DFT results

Formula & Case & Theory & Remark & Result & measured \\
\hline
Ti$_3$Ir/cadmium sulfide (0001) Schottky junction & - & r2SCAN with HSE06 band edges & this method failed its lab check & Schottky barrier to the conduction band -0.78 eV; Schottky barrier to the valence band 2.95 eV & - \\
P4/mmm FePd(101) on P42/n Ag4SiO4(110) & - & r2SCAN+rVV10 with HSE06 band edges & this method failed a lab check: a barrier's change between two metals on one substrate & Schottky barrier to the conduction band 0.39 eV; Schottky barrier to the valence band 1.41 eV & - \\
PdCoO$_2$/α-Ga$_2$O$_3$(0001) Schottky junction & - & r2SCAN with HSE06 band edges & this method failed its lab check & Schottky barrier to the conduction band 3.11 eV; Schottky barrier to the valence band 1.51 eV & PdCoO2 on Ga2O3 (β): Schottky barrier for electrons = 1.8 eV \\
ScPd$_3$/zinc oxide (0001) Schottky junction & - & r2SCAN with HSE06 band edges & this method failed its lab check & Schottky barrier to the conduction band -0.83 eV; Schottky barrier to the valence band 3.33 eV & - \\
trivanadium silicide/silicon(001) Schottky junction, with interfacial Er & - & r2SCAN with HSE06 band edges & this method failed its lab check; 4f levels left out & Schottky barrier to the conduction band 0.32 eV; Schottky barrier to the valence band 0.80 eV & - \\
PtCoO2 on ZnO(0001) & - & r2SCAN with HSE06 band edges & this method failed its lab check & Schottky barrier to the conduction band 1.31 eV; Schottky barrier to the valence band 1.19 eV & - \\
cubic ZrRh$_3$(110)/zinc-blende beryllium telluride (110) contact & - & r2SCAN+rVV10 with HSE06 band edges & this method failed a lab check: a barrier's change between two metals on one substrate & Schottky barrier to the conduction band 1.45 eV; Schottky barrier to the valence band 0.93 eV & - \\
hexagonal zirconium(10-11)/perovskite lanthanum lutetium oxide (100) contact & - & r2SCAN+rVV10 with HSE06 band edges & this method failed a lab check: a barrier's change between two metals on one substrate & Schottky barrier to the conduction band 1.95 eV; Schottky barrier to the valence band 4.61 eV & - \\
WSi$_2$N$_4$ monolayer contacted by iridium ditelluride & - & r2SCAN+rVV10 with HSE06 band edges & this method failed a lab check: a barrier's change between two contacts, against spectra & Schottky barrier to the conduction band 1.975 eV; Schottky barrier to the valence band 0.719 eV & - \\
B$_{0.6}$Y$_{0.4}$O$_{0.91}$N$_{0.39}$ gate dielectric on 4H-SiC & - & r2SCAN with hybrid band edges & a learned potential made the glass; this method failed a lab check: barrier for electrons & CBO (B$_{0.6}$Y$_{0.4}$O$_{0.91}$N$_{0.39}$ relative to 4H-SiC) 1.042 eV & - \\
Nb$_3$Te/silicon(110) Schottky junction & - & r2SCAN with HSE06 band edges & this method failed its lab check & Schottky barrier to the conduction band 0.51 eV; Schottky barrier to the valence band 0.60 eV & - \\
nickel triphosphide/indium arsenide (110) Schottky junction & - & r2SCAN with HSE06 band edges & this method failed its lab check & Schottky barrier to the conduction band -0.34 eV; Schottky barrier to the valence band 0.59 eV & - \\
NaCl-type neodymium monotelluride (100)/chalcopyrite silver aluminum telluride (110) contact & - & r2SCAN+rVV10 with HSE06 band edges & this method failed a lab check: a barrier's change between two metals on one substrate; 4f levels left out & Schottky barrier to the conduction band 0.67 eV; Schottky barrier to the valence band 1.29 eV & - \\
tin monosulfide monolayer contacted by molybdenum(110) & - & r2SCAN+rVV10 with HSE06 band edges & the sheet didn't stay whole; this method failed a lab check: a barrier's change between two contacts, against spectra & Schottky barrier to the conduction band 0.701 eV; Schottky barrier to the valence band 1.437 eV & - \\
I41/amd YSi2(103) on Pcca BiGaO3(001) & - & r2SCAN+rVV10 with HSE06 band edges & this method failed a lab check: a barrier's change between two metals on one substrate & Schottky barrier to the conduction band 0.76 eV; Schottky barrier to the valence band 2.18 eV & - \\
copper(111)/silicon nitride (0001) (β-silicon nitride type) interface & - & r2SCAN+rVV10 with HSE06 band edges & - & Schottky barrier to the conduction band 3.94 eV & - \\
Pm-3m TmTl(100) on I-42m Cu2ZnGeSe4(001) & - & r2SCAN+rVV10 with HSE06 band edges & this method failed a lab check: a barrier's change between two metals on one substrate; 4f levels left out & Schottky barrier to the conduction band 0.06 eV; Schottky barrier to the valence band 0.73 eV & - \\
tetragonal dicobalt boride (110)/hexagonal cadmium selenide (10-10) contact & - & r2SCAN+rVV10 with HSE06 band edges & this method failed a lab check: a barrier's change between two metals on one substrate & Schottky barrier to the conduction band 0.14 eV; Schottky barrier to the valence band 1.32 eV & - \\
oxygen at an interfacial interstitial position in the NiSi(101)/Si(111) contact & incorporated dose: 1.95x10^14 at/cm2 & r²SCAN & another sort of site lies lower; an idealized interface; this method failed its lab check & electron Schottky barrier height 0.38 eV; p-type SBH 0.40 eV & - \\
D022 NbGa$_3$(001)/tetragonal tungsten trioxide (001) contact & - & r2SCAN+rVV10 with HSE06 band edges & this method failed a lab check: a barrier's change between two metals on one substrate & Schottky barrier to the conduction band -0.96 eV; Schottky barrier to the valence band 2.63 eV & - \\
tin monoxide monolayer contacted by aluminum(100) & - & r2SCAN+rVV10 with HSE06 band edges & this method failed a lab check: a barrier's change between two contacts, against spectra & Schottky barrier to the conduction band 1.629 eV; Schottky barrier to the valence band 2.359 eV & - \\
tin/Cd$_2$SeTe(110) Schottky junction & - & r2SCAN with HSE06 band edges & this method failed a lab check: a barrier's change between two contacts on one III–V crystal; this method failed a lab check: a barrier's change between two nitrides or other such compounds on Si or Ge & Schottky barrier to the conduction band 0.10 eV; Schottky barrier to the valence band 1.00 eV & - \\
Ru$_2$Si/silicon(001) Schottky junction, with interfacial Ag & - & r2SCAN with HSE06 band edges & this method failed its lab check & Schottky barrier to the conduction band 0.60 eV; Schottky barrier to the valence band 0.52 eV & - \\
hexagonal copper(II) sulfide (0001)/rhombohedral RbNdO$_2$(0001) contact & - & r2SCAN+rVV10 with HSE06 band edges & this method failed a lab check: a barrier's change between two metals on one substrate; 4f levels left out & Schottky barrier to the conduction band 4.07 eV; Schottky barrier to the valence band 0.72 eV & - \\
ditantalum silicide/silicon(001) Schottky junction, with interfacial Li & - & r2SCAN with HSE06 band edges & this method failed its lab check & Schottky barrier to the conduction band 0.31 eV; Schottky barrier to the valence band 0.81 eV & - \\
YSi on Ga2AsSb(110) & - & r2SCAN with HSE06 band edges & this method failed a lab check: a barrier's change between two contacts on one III–V crystal; this method failed a lab check: a barrier's change between two nitrides or other such compounds on Si or Ge & Schottky barrier to the conduction band 0.14 eV; Schottky barrier to the valence band 0.27 eV & - \\
Pt$_3$Pb/Ga$_2$AsP(001) Schottky junction & - & r2SCAN with HSE06 band edges & this method failed its lab check & Schottky barrier to the conduction band 1.15 eV; Schottky barrier to the valence band 0.66 eV & - \\
α-Al(100)/cubic zinc gallate (110) contact & - & r2SCAN+rVV10 with HSE06 band edges & this method failed a lab check: a barrier's change between two metals on one substrate & Schottky barrier to the conduction band 0.08 eV; Schottky barrier to the valence band 4.34 eV & - \\
thallium(0001)/wurtzite-type aluminum nitride (11−20) interface & - & r2SCAN+rVV10 with HSE06 band edges & - & Schottky barrier to the conduction band 2.70 eV & - \\
molybdenum mononitride/4H-SiC(000-1) Schottky junction & - & r2SCAN with HSE06 band edges & this method failed its lab check & Schottky barrier to the conduction band 0.11 eV; Schottky barrier to the valence band 3.02 eV & - \\
cubic tantalum carbide (100)/orthorhombic AgCu$_2$PS$_4$(110) contact & - & r2SCAN+rVV10 with HSE06 band edges & this method failed a lab check: a barrier's change between two metals on one substrate & Schottky barrier to the conduction band 0.47 eV; Schottky barrier to the valence band 2.02 eV & - \\
hexagonal tungsten mononitride (0001)/orthorhombic disilicon dinitride oxide (010) contact & - & r2SCAN+rVV10 with HSE06 band edges & this method failed a lab check: a barrier's change between two metals on one substrate & Schottky barrier to the conduction band 3.86 eV; Schottky barrier to the valence band 2.79 eV & - \\